Calculated properties

compound, theory, result
PtO2/MoSe2 van der Waals heterostructure, r2SCAN+rVV10 with HSE06 band edges, Ec(PtO2) - Ec(MoSe2) -0.805 eV
Ni(001)/ε-TaN-type TaN(10−11), r2SCAN+rVV10, "work of separation W_sep 3.83 J/m^2; effective work of adhesion min(W_sep, 2γ_metal) 3.83 J/m^2; wetting angle 71.6 °; interface distance d_int 1.41 Å"